OFR2 gives Cr5Te6Se2 in C2/m an average DOS within approximately ±0.4 eV of the Fermi level of 0.353 states/eV per atom, a spin polarization P close to the Fermi level of 70.89 % and a maximum atom-resolved spin moment of 3.075 μ_B.
MACE-MPA-0 (machine-learned potential) gives Ti2V2CN3 in Cmmm (remark: without LO-TO splitting) a highest-frequency Γ mode without LO–TO splitting of 627 cm⁻¹.
MVS predicts that Sr2RuCoO6 in C2/m has a reflectivity at 589 nm of 31.28 %, a refractive index at 589 nm of 1.749, an extinction coefficient at 589 nm of 1.620, a refractive index at 193 nm of 1.246 and an extinction coefficient at 193 nm of 0.920.
PET-OMat-S (machine-learned potential) predicts that Ba2SrCaTe4 in P2/m has a VRH shear modulus G of 18.15 GPa, a Young's modulus (Voigt–Reuss–Hill average) of 45.42 GPa, a Poisson's ratio from the Hill-averaged bulk and shear moduli of 0.251, an aggregate compressional wave velocity VP of 3.387 km/s, a polycrystalline transverse sound velocity of 1.953 km/s and a Debye temperature ΘD from the average sound velocity of 189.1 K.
DFT-r2SCAN predicts that V3Co2Ga3 in P-62m has a ΔHf of -0.18 eV/atom.
DFT-PBEsol gives iron(II) molybdate (FeMoO4) in Cmcm a volume per atom of 12.6 Å^3/atom.
rev-vdW-DF2 predicts that Al6Te2Se3S in P3m1 has a hole effective mass (harmonic mean over directions) of 0.345 mₑ.
SevenNet-0 (machine-learned potential) gives Ba6AlBiSb in P-6 (remark: doubtful: it relaxed to a cell whose proportions differ from the given one's by over 8%; without LO-TO splitting) a highest-frequency Γ mode without LO–TO splitting of 139 cm⁻¹.